compound & space group & case & functional & remark & result \\
\hline
(001)-oriented Co$_{2}$Pt$_{2}$Ni$_{5}$ surface & No. 12 & 10.8 Å thick & HSE06 & - & net magnetic moment 1.07 μB per atom \\
KF & Pm-3m & (110) surface, 9.0 Å film & LDA & doubtful: it includes the strain energy of another functional's geometry & surface energy 0.45 J/m² \\
Sc$_{4}$RhAu$_{2}$Ag & No. 166 & - & HSE03 & - & density of states within about 0.2 eV of the Fermi level 0.554 states/eV per atom \\
Ni$_{4}$AgIn & No. 216 & nickel-site gold (Au$_{Ni}$), 1 in every 16 substituted & optB88-vdW & not the ground state; doubtful: it includes the strain energy of another functional's geometry & substitution energy 0.32 eV \\
(0001)-oriented WNi$_{3}$ surface & No. 194 & 4.2 Å thick & r2SCAN & - & work function 5.10 eV \\
VTa2NbC4 & I-4m2 & neutral V-on-Ta antisite (site 1 of 2), 32-atom cell, from the pure elements & PBEsol & - & formation energy 0.48 eV \\
Cd$_{2}$SiF$_{8}$ & No. 12 & - & r2SCAN & - & volume 12.5 Å³ per atom \\
Ti$_{5}$Ru$_{4}$Al & No. 123 & - & PBEsol & - & bulk modulus 198 GPa \\
(100)-oriented Au$_{2}$CuSn$_{3}$ surface & No. 12 & 6.5 Å thick & r2SCAN & - & mean distance to the nearest neighbour 2.707 Å; distance between the film's outermost nuclei 4.992 Å; shortest distance between two atoms 2.640 Å \\
(11$\bar{2}$0)-oriented Sc$_{4}$Au$_{2}$CuGa surface & No. 166 & 9.4 Å thick & HSE06 & - & density of states within about 0.2 eV of the Fermi level 0.438 states/eV per atom \\
CsRb$_{3}$Ba$_{4}$As$_{2}$Sb$_{2}$ & No. 107 & - & r2SCAN & - & energy of mixing from Cs2Ba2AsSb and Rb2Ba2AsSb in the P4mm structure 0.784 meV/atom \\
Hf$_{2}$ZrC$_{3}$ & No. 164 & neutral carbon-site vacancy (V$_{C}$) (site 3 of 4), 36-atom supercell, referenced to the pure elements & PBEsol & - & formation energy 1.08 eV \\